Relaxed structures from a DFT study of these cases:
- an N dangling bond (backed by two Si) with added F near the interface of Si3N4 on the polar faces of Al0.25Ga0.75N
- an N dangling bond (backed by two Si) near the interface of Si3N4 on the polar faces of Al0.25Ga0.75N

They can include metastable forms and reference structures, such as a clean host or a free molecule. Learned potentials proposed many of the starting structures, and made any amorphous part.

A periodic cell (Al20Ga55H20N146Si50, charge +1), relaxed in r2SCAN:
291
Lattice="11.4786 0 0 -0.4415 11.4701 0 -0.3003 -0.2072 23.7841" pbc="T T T"
H 7.245 10.319 0.008
N 10.167 1.2 0.479
N 0.012 6.639 0.548
N 9.153 4.407 0.681
N 6.962 1.979 0.784
N 3.794 2.707 0.845
N 0.724 3.514 0.841
N 6.053 5.024 0.815
N 2.103 8.898 0.836
N 10.537 9.681 0.814
N 4.282 11.079 0.769
N 1.611 0.418 0.93
N 8.278 7.366 0.91
N 5.217 8.039 0.912
N 3.073 5.804 0.965
N 7.445 10.417 0.993
Ga 8.714 2.498 1.248
Ga 10.11 7.862 1.337
Al 9.224 10.966 1.313
Ga 6.516 0.273 1.425
Ga 3.335 0.885 1.443
Al 0.376 1.675 1.359
Ga 5.658 3.178 1.416
Ga 10.924 4.867 1.406
Ga 1.76 7.056 1.385
Al 0.814 10.187 1.406
Ga 2.548 4.088 1.469
Ga 7.814 5.567 1.455
Al 4.741 6.273 1.473
Ga 6.963 8.628 1.539
Ga 3.88 9.331 1.494
N 9.209 10.934 3.227
N 0.342 1.75 3.271
N 8.772 2.512 3.252
N 10.948 4.842 3.313
N 10.084 7.84 3.291
N 0.844 10.075 3.316
N 6.511 0.201 3.368
N 3.472 0.948 3.384
N 5.643 3.313 3.366
N 2.558 4.055 3.41
N 7.809 5.544 3.373
N 4.802 6.327 3.383
N 1.719 7.11 3.373
N 6.931 8.608 3.445
N 3.88 9.318 3.417
Ga 1.667 0.441 3.926
Ga 10.08 1.237 3.941
Ga 6.982 2.007 3.937
Al 3.023 5.826 3.938
Ga 10.53 9.648 3.928
Ga 3.885 2.747 3.994
Ga 0.786 3.513 3.97
Ga 9.185 4.282 3.956
Al 6.071 5.051 3.978
Ga -0.052 6.606 3.994
Ga 8.315 7.34 3.979
Al 5.2 8.078 4.017
Al 2.122 8.857 3.995
Ga 7.439 10.429 3.968
Ga 4.329 11.14 4.035
N 1.684 0.456 5.893
N 10.088 1.223 5.891
N 6.98 1.952 5.904
N 3.886 2.745 5.933
N 0.766 3.539 5.922
N 9.244 4.295 5.902
N 6.098 5.038 5.861
N 2.989 5.839 5.856
N -0.04 6.555 5.942
N 8.326 7.356 5.913
N 5.183 8.126 5.894
N 2.155 8.848 5.895
N 10.527 9.648 5.878
N 7.414 10.451 5.919
N 4.361 11.125 5.984
Al 6.541 0.208 6.532
Ga 8.755 2.494 6.513
Ga 5.663 3.254 6.535
Ga 2.561 4.045 6.526
Al 10.975 4.797 6.523
Ga 7.866 5.553 6.498
Ga 4.768 6.315 6.519
Al 1.712 7.092 6.492
Ga 10.104 7.87 6.53
Ga 6.97 8.639 6.505
Al 3.886 9.362 6.524
Ga 0.822 10.14 6.547
Ga 9.203 10.913 6.54
Ga 3.446 0.957 6.563
Ga 0.375 1.733 6.558
N 6.537 0.21 8.435
N 10.992 4.785 8.419
N 7.827 5.547 8.433
N 1.727 7.09 8.38
N 6.947 8.62 8.449
N 3.923 9.324 8.413
N 3.423 0.994 8.524
N 0.417 1.696 8.529
N 8.759 2.497 8.454
N 5.634 3.278 8.494
N 2.612 4 8.487
N 4.829 6.31 8.478
N 10.104 7.906 8.472
N 0.845 10.186 8.518
N 9.212 10.912 8.492
Ga 9.199 4.306 9.028
Al 6.11 5.027 9.05
Ga -0.04 6.599 9.02
Ga 8.314 7.352 9.014
Al 5.224 8.085 9.026
Ga 10.088 1.232 9.11
Ga 6.986 1.991 9.09
Al 3.902 2.747 9.096
Ga 0.842 3.511 9.13
Ga 3.024 5.81 9.083
Ga 2.154 8.853 9.103
Ga 7.43 10.403 9.081
Ga 4.312 11.129 9.064
Al 1.719 0.448 9.161
Ga 10.558 9.689 9.181
N 6.139 4.994 10.949
N -0.01 6.64 10.943
N 8.347 7.369 10.926
N 5.22 8.081 10.915
N 3.916 2.752 10.997
N 9.202 4.307 10.952
N 2.978 5.837 11.037
N 7.44 10.406 11.045
N 4.274 11.044 11.008
N 1.694 0.447 11.084
N 10.077 1.295 11.057
N 7.053 1.973 11.064
N 0.833 3.491 11.137
N 2.187 8.801 11.071
N 10.563 9.75 11.201
Ga 10.974 4.863 11.516
Ga 4.797 6.269 11.549
Ga 6.476 0.161 11.588
Al 0.363 1.699 11.648
Al 8.797 2.578 11.588
Ga 5.683 3.218 11.612
Ga 7.874 5.608 11.591
Ga 10.102 7.898 11.588
Ga 6.993 8.593 11.556
Al 3.935 9.263 11.592
Ga 3.48 0.956 11.709
Al 1.678 7.067 11.658
Ga 2.629 4.048 11.753
Ga 0.947 10.113 11.844
Ga 9.141 11.023 11.75
H 0.254 1.489 13.226
H 3.7 1.113 13.283
N 6.124 0.017 13.427
N 8.95 2.956 13.399
N 10.802 5.212 13.436
N 6.991 8.286 13.449
N 8.082 5.76 13.517
N 5.037 6.113 13.455
N 1.413 7.142 13.536
N 9.996 7.819 13.484
N 4.07 8.692 13.548
N 3.044 4.264 13.639
N 5.628 3.132 13.733
N 9.049 -0.001 13.799
H 0.001 4.546 13.849
N 1.588 9.82 13.797
H 6.613 3.367 13.912
H 4.271 9.63 13.937
Si 9.177 4.571 13.961
Si 8.403 7.411 14.002
Si 5.502 7.633 14.04
Si -0.207 6.845 14.091
H 0.52 2.667 14.212
Si 4.646 4.647 14.215
Si 2.398 8.342 14.299
H 9.354 10.968 14.34
Si 5.669 1.35 14.455
Si 6.993 11.182 14.484
Si 8.882 1.725 14.573
N 0.613 3.413 14.916
Si 2.213 3.937 15.089
Si 0.907 10.588 15.089
N 7.305 1.379 15.162
N 1.55 0.787 15.373
N 10.68 10.63 15.493
N 9.312 4.333 15.629
N 10.174 1.847 15.731
N 3.371 2.764 15.711
N 8.469 7.839 15.708
N 4.682 0.492 15.766
N -0.351 6.801 15.845
N 5.69 7.662 15.754
N 6.602 10.176 15.787
Si 10.72 3.457 16.006
N 4.792 4.818 15.953
N 2.823 8.066 15.997
Si -0.083 0.778 16.124
Si 3.043 1.182 16.116
N 2.063 5.341 16.152
H 9.12 5.074 16.292
Si 7.048 8.582 16.29
Si 9.799 7.528 16.739
Si 4.381 7.95 16.75
N 1.267 9.995 16.731
Si 4.571 3.341 16.842
Si 5.282 10.878 16.772
Si 0.614 5.814 16.938
H 6.477 2.106 16.968
Si 3.516 5.41 17.026
Si -0.391 10.154 17.113
N -0.088 4.204 17.375
Si 2.504 9.174 17.446
N 4.237 9.599 17.383
N 5.71 2.369 17.597
H 6.821 5.981 17.692
N -0.139 0.264 17.837
N 2.604 1.361 17.777
N 10.267 8.882 17.768
N 9.397 6.335 17.9
N 6.846 0.119 18.029
N 3.488 4.009 18.032
N 4.068 6.716 17.954
N 7.076 8.771 17.999
H 2.014 0.63 18.154
N 0.615 6.773 18.399
Si 7.937 5.867 18.656
Si 7.37 10.364 18.722
N 9.925 2.285 18.84
Si 2.631 2.751 18.759
Si 10.972 3.571 18.924
Si 5.945 1.284 19.012
Si 10.333 0.713 19.228
Si 10.564 6.427 19.16
N 2.102 8.859 19.181
N 8.972 10.668 19.335
N 8.287 4.425 19.416
Si 10.094 9.275 19.466
Si 6.492 8.136 19.551
N 1.136 3.056 19.73
Si 4.264 6.32 19.692
N 4.946 0.005 19.799
Si 1.569 7.292 19.773
N -0.412 4.981 19.914
N 3.598 2.397 20.093
N 5.332 4.944 20.08
N 7.523 6.884 20.058
N 9.907 7.717 20.122
N 4.886 7.948 20.124
N 2.56 5.901 20.156
N 6.615 9.773 20.156
N 2.101 0.313 20.349
N 6.255 2.505 20.254
Si 7.015 4.06 20.375
N -0.053 9.86 20.443
Si 1.696 10.06 20.429
Si 3.723 0.783 20.65
Si 4.777 3.416 20.643
Si 1.203 4.755 20.569
Si 4.769 9.764 20.647
Si 1.066 1.545 20.934
N 10.944 0.89 21.033
H -0.434 10.667 20.962
Si 8.702 7.357 21.303
N 0.67 7.375 21.411
H 0.131 8.241 21.371
N 3.122 9.893 21.512
Si 7.249 10.101 21.756
N 8.336 0.29 22.014
N 7.274 4.313 22.109
N 8.216 8.752 22.127
N 0.786 4.853 22.25
N 9.534 6.014 22.201
N 5.514 10.165 22.247
N 4.026 0.948 22.33
N 4.447 3.671 22.313
H 7.534 0.814 22.384
Si 9.781 1.247 22.388
N 1.629 2.324 22.359
N 10.086 3.039 22.377
H 5.418 6.147 22.452
Si -0.192 6.254 22.526
Si 8.917 4.397 22.686
Si 4.03 10.837 22.806
Si 3.384 2.416 22.911
Si 0.328 3.353 22.905
Si 5.713 4.756 22.857
H 1.88 8.667 23.599
H 10.182 9.449 23.574
H 7.923 7.3 23.681
H 4.944 7.877 23.674

A periodic cell (Al20Ga55H20N146Si50, charge +1), relaxed in r2SCAN:
291
Lattice="11.4786 0 0 -0.4415 11.4701 0 -0.3003 -0.2072 23.7841" pbc="T T T"
H 7.275 10.318 0.019
N 10.196 1.202 0.484
N 0.04 6.633 0.536
N 9.179 4.407 0.677
N 6.991 1.979 0.78
N 3.836 2.715 0.832
N 0.753 3.523 0.841
N 6.091 5.025 0.762
N 2.126 8.899 0.832
N 10.561 9.683 0.815
N 4.302 11.081 0.772
N 8.303 7.368 0.913
N 5.243 8.042 0.901
N 1.637 0.421 0.95
N 3.097 5.803 0.957
N 7.467 10.421 1.004
Ga 8.742 2.496 1.245
Ga 10.136 7.86 1.33
Al 9.247 10.968 1.315
Ga 6.538 0.276 1.423
Ga 3.368 0.896 1.438
Al 0.397 1.685 1.358
Ga 5.692 3.188 1.399
Ga 10.951 4.872 1.401
Ga 7.837 5.57 1.442
Al 4.774 6.271 1.444
Ga 1.782 7.056 1.376
Al 0.837 10.182 1.408
Ga 2.577 4.085 1.46
Ga 6.987 8.631 1.54
Ga 3.903 9.331 1.491
N 9.227 10.935 3.23
N 0.359 1.752 3.269
N 8.79 2.513 3.25
N 10.965 4.844 3.31
N 10.103 7.841 3.287
N 0.861 10.076 3.316
N 6.527 0.205 3.368
N 3.489 0.953 3.38
N 5.663 3.318 3.354
N 2.577 4.056 3.402
N 7.825 5.545 3.364
N 4.821 6.326 3.364
N 1.737 7.109 3.365
N 6.947 8.61 3.446
N 3.897 9.319 3.414
Ga 1.684 0.443 3.923
Ga 10.097 1.239 3.941
Ga 6.998 2.011 3.932
Al 3.042 5.827 3.929
Ga 10.546 9.648 3.927
Ga 3.905 2.752 3.988
Ga 0.804 3.517 3.966
Ga 9.201 4.284 3.951
Al 6.088 5.054 3.971
Ga -0.035 6.607 3.99
Ga 8.332 7.34 3.974
Al 5.216 8.077 4.01
Al 2.138 8.856 3.992
Ga 7.455 10.431 3.966
Ga 4.344 11.141 4.032
N 2.998 5.841 5.849
N 1.694 0.457 5.892
N 10.097 1.225 5.892
N 6.987 1.955 5.901
N 3.895 2.748 5.929
N 0.776 3.541 5.919
N 9.252 4.297 5.899
N 6.105 5.04 5.856
N -0.03 6.555 5.939
N 8.336 7.356 5.909
N 5.191 8.125 5.889
N 2.163 8.848 5.893
N 10.537 9.649 5.877
N 7.422 10.452 5.918
N 4.368 11.126 5.982
Al 6.547 0.209 6.528
Ga 8.762 2.496 6.511
Ga 5.67 3.256 6.532
Ga 2.569 4.048 6.523
Al 10.982 4.799 6.52
Ga 7.873 5.554 6.495
Ga 4.774 6.317 6.517
Al 1.721 7.092 6.491
Ga 10.113 7.871 6.528
Ga 6.977 8.64 6.5
Al 3.893 9.362 6.52
Ga 0.831 10.142 6.547
Ga 9.211 10.913 6.538
Ga 3.454 0.96 6.561
Ga 0.384 1.735 6.557
N 6.537 0.211 8.433
N 10.992 4.786 8.417
N 7.827 5.549 8.431
N 1.727 7.09 8.381
N 6.945 8.62 8.445
N 3.922 9.324 8.411
N 3.423 0.998 8.525
N 0.418 1.697 8.528
N 8.758 2.497 8.454
N 5.631 3.279 8.493
N 2.611 4.002 8.486
N 4.827 6.31 8.477
N 10.107 7.906 8.47
N 0.847 10.187 8.521
N 9.213 10.911 8.491
Ga 9.199 4.307 9.025
Al 6.108 5.028 9.047
Ga -0.04 6.598 9.023
Ga 8.315 7.355 9.01
Al 5.223 8.086 9.024
Ga 10.088 1.231 9.107
Ga 6.982 1.992 9.087
Al 3.899 2.751 9.1
Ga 0.841 3.512 9.129
Ga 3.021 5.809 9.086
Ga 2.154 8.853 9.106
Ga 7.429 10.403 9.077
Ga 4.31 11.13 9.06
Al 1.718 0.45 9.165
Ga 10.559 9.688 9.182
N 6.13 4.997 10.945
N -0.017 6.637 10.948
N 8.344 7.376 10.921
N 5.211 8.081 10.914
N 3.903 2.759 11.007
N 9.194 4.308 10.95
N 2.967 5.834 11.043
N 7.432 10.405 11.041
N 4.262 11.044 11.002
N 1.688 0.45 11.094
N 10.071 1.292 11.054
N 7.039 1.974 11.062
N 0.82 3.491 11.135
N 2.18 8.799 11.076
N 10.558 9.749 11.205
Ga 10.965 4.862 11.524
Ga 4.787 6.269 11.548
Ga 6.466 0.159 11.581
Al 8.787 2.574 11.576
Ga 5.674 3.224 11.619
Ga 7.864 5.615 11.576
Ga 10.098 7.896 11.594
Ga 6.984 8.592 11.555
Al 3.928 9.262 11.597
Ga 3.477 0.958 11.708
Al 0.352 1.702 11.654
Al 1.668 7.066 11.667
Ga 9.132 11.02 11.749
Ga 2.605 4.049 11.767
Ga 0.941 10.112 11.851
H 0.237 1.515 13.236
H 3.727 1.123 13.288
N 6.094 -0.003 13.415
N 8.936 2.943 13.384
N 6.976 8.28 13.446
N 10.786 5.198 13.452
N 8.068 5.768 13.498
N 5.004 6.105 13.455
N 1.398 7.136 13.548
N 9.989 7.81 13.491
N 4.057 8.686 13.552
N 5.578 3.137 13.736
N 2.965 4.271 13.675
N 9.025 -0.01 13.795
N 1.573 9.818 13.805
H 6.556 3.381 13.939
H -0.028 4.528 13.872
Si 9.143 4.561 13.937
H 4.26 9.623 13.941
Si 8.391 7.414 14.004
Si 5.488 7.622 14.041
Si -0.218 6.834 14.115
Si 4.582 4.649 14.224
H 0.442 2.659 14.298
Si 2.385 8.337 14.305
H 9.326 10.964 14.344
Si 5.619 1.335 14.436
Si 6.962 11.174 14.474
Si 8.841 1.715 14.56
N 0.543 3.398 15.009
N 7.263 1.375 15.136
Si 2.151 3.917 15.14
Si 0.892 10.595 15.095
N 1.528 0.798 15.372
N 10.668 10.639 15.511
N 9.194 4.318 15.605
N 3.345 2.76 15.722
N 8.461 7.857 15.71
N 4.657 0.481 15.764
N 10.098 1.833 15.758
N 5.689 7.65 15.754
N 6.581 10.172 15.778
N -0.382 6.797 15.869
Si 10.603 3.454 16.043
N 4.72 4.837 15.951
N 2.811 8.035 16.001
Si -0.111 0.798 16.128
Si 3.024 1.175 16.129
H 9.016 5.103 16.217
N 1.952 5.27 16.256
Si 7.034 8.588 16.295
Si 9.799 7.582 16.747
Si 4.374 7.926 16.747
N 1.279 10.009 16.733
Si 4.552 3.353 16.848
Si 5.274 10.874 16.771
H 6.462 2.102 16.949
Si 0.483 5.747 17.008
Si 3.45 5.402 17.061
Si -0.374 10.189 17.134
Si 2.501 9.165 17.45
N 4.23 9.583 17.36
N 11.074 4.223 17.469
N 5.698 2.364 17.58
H 6.811 6.045 17.704
N -0.142 0.298 17.843
N 2.578 1.358 17.781
N 10.303 8.908 17.79
N 9.395 6.441 17.947
N 6.839 0.11 18.021
N 4.058 6.709 17.956
N 7.079 8.773 18.006
H 1.894 0.686 18.109
N 3.496 4.008 18.053
N 0.604 6.746 18.452
Si 7.929 5.987 18.66
Si 7.378 10.37 18.733
Si 2.678 2.734 18.8
Si 10.06 3.835 18.921
Si 5.934 1.277 19.01
N 9.757 2.228 19.076
N 8.374 4.446 19.224
Si 10.56 6.515 19.228
N 2.105 8.85 19.183
Si 10.341 0.717 19.251
N 8.983 10.673 19.353
Si 10.107 9.311 19.488
Si 6.507 8.138 19.57
Si 4.288 6.282 19.682
N 4.986 -0.07 19.809
Si 1.609 7.272 19.802
N 1.336 3.038 19.851
N 10.961 4.986 19.92
N 3.841 2.294 19.955
N 5.433 4.907 20.015
N 2.572 5.868 20.131
N 7.507 6.882 20.105
N 4.899 7.93 20.123
N 6.406 2.471 20.234
N 9.902 7.781 20.175
N 6.648 9.763 20.175
Si 7.141 4.019 20.297
N 2.143 0.328 20.355
Si 1.716 10.073 20.43
Si 1.149 4.659 20.48
N -0.028 9.889 20.452
Si 3.781 0.742 20.643
Si 4.906 3.374 20.606
Si 4.787 9.74 20.659
Si 1.123 1.596 20.919
N 10.995 0.901 21.038
H -0.398 10.699 20.978
Si 8.695 7.38 21.331
N 0.703 7.375 21.415
H 0.168 8.243 21.38
N 3.135 9.879 21.524
Si 7.264 10.098 21.777
N 8.367 0.278 22.032
N 7.354 4.311 22.037
N 0.782 4.832 22.19
N 9.556 6.022 22.201
N 8.21 8.75 22.185
N 4.072 0.943 22.324
N 4.508 3.649 22.261
N 5.53 10.146 22.262
H 7.564 0.826 22.363
Si 9.811 1.246 22.387
N 1.673 2.295 22.404
N 10.121 3.031 22.384
H 5.483 6.139 22.39
Si -0.158 6.243 22.505
Si 8.963 4.396 22.688
Si 5.771 4.747 22.793
Si 4.049 10.829 22.808
Si 3.427 2.414 22.896
Si 0.375 3.349 22.902
H 1.901 8.67 23.594
H 10.202 9.452 23.575
H 7.941 7.323 23.687
H 4.976 7.897 23.664

A periodic cell (Al20Ga55H20N146Si50, charge -1), relaxed in HSE06:
291
Lattice="11.4786 0 0 -0.4415 11.4701 0 -0.3003 -0.2072 23.7841" pbc="T T T"
H 7.305 10.325 0.021
N 10.195 1.208 0.492
N 0.038 6.635 0.535
N 9.175 4.413 0.681
N 6.993 1.985 0.814
N 3.834 2.719 0.831
N 0.753 3.528 0.841
N 6.089 5.031 0.764
N 2.122 8.904 0.844
N 10.561 9.687 0.829
N 4.305 11.079 0.766
N 8.304 7.376 0.918
N 5.243 8.045 0.914
N 1.636 0.42 0.974
N 3.099 5.81 0.977
N 7.471 10.424 1.01
Ga 8.752 2.498 1.234
Ga 10.14 7.86 1.325
Al 9.251 10.979 1.318
Ga 6.537 0.276 1.415
Ga 3.367 0.898 1.428
Al 0.401 1.684 1.355
Ga 5.686 3.197 1.391
Ga 10.952 4.877 1.388
Ga 7.834 5.574 1.435
Al 4.766 6.27 1.45
Ga 1.783 7.054 1.368
Al 0.837 10.192 1.422
Ga 2.577 4.094 1.452
Ga 6.988 8.635 1.539
Ga 3.9 9.334 1.489
N 9.227 10.938 3.239
N 0.357 1.76 3.276
N 8.792 2.518 3.255
N 10.963 4.849 3.307
N 10.101 7.843 3.291
N 0.86 10.075 3.331
N 6.526 0.205 3.369
N 3.496 0.957 3.381
N 5.661 3.325 3.356
N 2.575 4.055 3.404
N 7.825 5.549 3.364
N 4.828 6.331 3.374
N 1.731 7.115 3.371
N 6.948 8.615 3.45
N 3.897 9.322 3.418
Ga 1.687 0.449 3.906
Ga 10.097 1.245 3.939
Ga 6.998 2.015 3.918
Ga 9.202 4.288 3.945
Al 3.041 5.831 3.909
Ga 10.545 9.648 3.928
Ga 3.903 2.757 3.984
Ga 0.802 3.524 3.96
Al 6.089 5.057 3.971
Ga -0.035 6.609 3.988
Ga 8.33 7.343 3.972
Al 5.215 8.08 4.01
Al 2.138 8.854 3.994
Ga 7.453 10.436 3.965
Ga 4.345 11.145 4.03
N 2.999 5.842 5.843
N 1.694 0.46 5.886
N 10.096 1.226 5.894
N 6.987 1.957 5.896
N 3.894 2.75 5.928
N 0.774 3.544 5.918
N 9.251 4.3 5.898
N 6.107 5.042 5.857
N -0.033 6.558 5.94
N 8.334 7.36 5.911
N 5.192 8.129 5.891
N 2.164 8.851 5.896
N 10.534 9.65 5.881
N 7.422 10.454 5.919
N 4.368 11.128 5.983
Al 6.547 0.213 6.528
Ga 8.76 2.498 6.508
Ga 5.668 3.257 6.529
Ga 2.569 4.051 6.517
Al 10.982 4.801 6.52
Ga 7.873 5.557 6.494
Ga 4.772 6.319 6.511
Al 1.722 7.092 6.486
Ga 10.112 7.873 6.531
Ga 6.975 8.644 6.502
Al 3.894 9.364 6.52
Ga 0.831 10.146 6.543
Ga 9.21 10.916 6.541
Ga 3.452 0.963 6.559
Ga 0.385 1.737 6.552
N 6.536 0.214 8.432
N 10.991 4.787 8.415
N 7.826 5.55 8.43
N 1.726 7.091 8.377
N 6.945 8.624 8.446
N 3.922 9.326 8.409
N 3.422 0.998 8.521
N 0.415 1.698 8.522
N 8.756 2.499 8.45
N 5.63 3.282 8.487
N 2.61 4.005 8.478
N 4.826 6.312 8.47
N 10.105 7.908 8.472
N 0.844 10.187 8.514
N 9.21 10.911 8.492
Ga 9.198 4.307 9.027
Ga -0.04 6.599 9.024
Ga 8.312 7.356 9.015
Al 5.221 8.086 9.027
Ga 10.086 1.232 9.107
Ga 6.979 1.997 9.091
Al 3.897 2.755 9.101
Ga 0.842 3.513 9.13
Al 6.106 5.03 9.051
Ga 3.021 5.811 9.09
Ga 2.153 8.854 9.106
Ga 7.425 10.407 9.086
Ga 4.31 11.13 9.063
Al 1.715 0.449 9.162
Ga 10.558 9.691 9.192
N 9.195 4.31 10.947
N 6.127 4.995 10.944
N -0.02 6.635 10.945
N 8.34 7.375 10.92
N 5.209 8.079 10.912
N 10.065 1.291 11.047
N 3.901 2.761 10.999
N 2.963 5.837 11.035
N 7.427 10.408 11.048
N 4.264 11.042 11.001
N 1.682 0.444 11.077
N 7.036 1.978 11.058
N 0.819 3.492 11.123
N 2.176 8.801 11.07
N 10.554 9.75 11.207
Ga 10.967 4.859 11.533
Ga 6.461 0.166 11.598
Al 0.352 1.701 11.643
Al 8.785 2.576 11.577
Ga 5.666 3.223 11.634
Ga 7.861 5.614 11.586
Ga 4.781 6.266 11.56
Ga 10.096 7.894 11.603
Ga 6.98 8.589 11.563
Al 3.924 9.259 11.601
Ga 3.467 0.96 11.704
Al 1.666 7.068 11.675
Ga 2.603 4.053 11.787
Ga 9.127 11.025 11.765
Ga 0.942 10.112 11.868
H 0.242 1.495 13.218
H 3.665 1.107 13.279
N 6.093 0.033 13.428
N 8.939 2.944 13.377
N 6.973 8.265 13.443
N 10.796 5.192 13.454
N 8.077 5.76 13.496
N 5.007 6.098 13.454
N 1.384 7.155 13.542
N 9.984 7.804 13.489
N 4.055 8.683 13.546
N 5.571 3.136 13.732
N 2.948 4.276 13.659
N 9.021 0 13.8
N 1.577 9.831 13.801
H 6.542 3.393 13.944
H -0.023 4.526 13.89
Si 9.154 4.559 13.938
H 4.259 9.613 13.943
Si 8.389 7.404 14.009
Si 5.485 7.609 14.043
Si -0.221 6.835 14.118
Si 4.546 4.648 14.222
H 0.452 2.645 14.321
Si 2.378 8.343 14.311
H 9.322 10.982 14.357
Si 5.622 1.358 14.476
Si 6.957 11.198 14.489
Si 8.851 1.73 14.57
N 0.553 3.395 15.011
N 7.273 1.391 15.15
Si 2.171 3.908 15.131
Si 0.901 10.605 15.1
N 1.534 0.803 15.376
N 10.677 10.646 15.503
N 9.201 4.302 15.598
N 10.119 1.835 15.741
N 3.375 2.748 15.706
N 5.685 7.658 15.75
N 8.456 7.856 15.707
N 4.663 0.483 15.774
N 6.582 10.18 15.779
N 4.7 4.84 15.949
N -0.393 6.79 15.861
N 2.809 8.045 15.995
Si -0.097 0.798 16.137
Si 3.022 1.189 16.149
Si 10.617 3.454 16.052
H 9.019 5.077 16.221
N 1.945 5.264 16.246
Si 7.031 8.595 16.292
Si 9.797 7.578 16.747
Si 4.368 7.934 16.744
N 1.277 10.006 16.727
Si 4.533 3.351 16.849
Si 5.269 10.871 16.783
H 6.453 2.107 16.961
Si 0.481 5.744 17.008
Si 3.432 5.401 17.057
Si -0.376 10.19 17.13
Si 2.502 9.162 17.441
N 4.233 9.58 17.367
N 11.074 4.236 17.468
N 5.691 2.376 17.587
H 6.8 6.065 17.72
N -0.146 0.29 17.838
N 2.574 1.37 17.79
N 10.29 8.912 17.775
N 9.386 6.436 17.937
N 4.049 6.71 17.948
N 6.828 0.115 18.025
N 7.075 8.783 18.002
N 3.489 4.013 18.06
H 1.956 0.661 18.16
N 0.597 6.759 18.43
Si 7.926 6 18.669
Si 7.379 10.38 18.728
Si 2.669 2.74 18.808
Si 10.05 3.823 18.925
Si 5.926 1.292 19.011
N 9.734 2.231 19.004
Si 10.327 0.747 19.238
N 8.362 4.463 19.237
Si 10.56 6.501 19.218
N 2.11 8.853 19.177
N 8.983 10.678 19.346
Si 10.109 9.309 19.478
Si 6.499 8.143 19.563
Si 4.268 6.29 19.673
N 4.986 -0.056 19.815
Si 1.593 7.273 19.779
N 1.327 3.04 19.858
N 10.933 4.985 19.929
N 3.829 2.3 19.97
N 5.418 4.919 20.038
N 2.559 5.877 20.123
N 7.492 6.889 20.108
N 4.891 7.942 20.112
N 6.395 2.488 20.239
N 9.901 7.778 20.161
N 6.642 9.769 20.168
Si 7.123 4.042 20.297
N 2.14 0.329 20.362
N -0.023 9.892 20.431
Si 1.714 10.073 20.416
Si 1.111 4.663 20.464
Si 3.773 0.744 20.647
Si 4.898 3.378 20.61
Si 4.786 9.752 20.646
Si 1.113 1.597 20.918
H -0.385 10.722 20.927
N 11.001 0.897 21.055
Si 8.695 7.389 21.311
H 0.148 8.233 21.35
N 0.697 7.375 21.406
N 3.14 9.893 21.516
Si 7.268 10.099 21.764
N 8.375 0.274 22.04
N 7.346 4.321 22.044
N 0.775 4.835 22.189
N 9.541 6.038 22.218
N 8.206 8.751 22.184
H 7.566 0.836 22.317
N 4.067 0.946 22.331
N 4.507 3.648 22.271
N 5.533 10.151 22.256
Si 9.825 1.25 22.361
N 1.669 2.298 22.409
N 10.11 3.037 22.399
H 5.465 6.146 22.402
Si -0.172 6.243 22.48
Si 8.96 4.408 22.683
Si 5.764 4.752 22.785
Si 4.051 10.831 22.793
Si 3.417 2.417 22.889
Si 0.367 3.353 22.894
H 1.887 8.685 23.608
H 10.21 9.464 23.59
H 7.954 7.334 23.692
H 4.975 7.891 23.678
